r2SCAN + SOC run on silver tantalum fluoride (AgTa₂F₁₁) [Ibam, no. 72] finished: hole-band spin splitting = 0.00 meV, VB spin-splitting coefficient α = 0.00 eV Å, conduction-band spin splitting = 0.00 meV, conduction band spin splitting parameter αc = 0.00 eV Å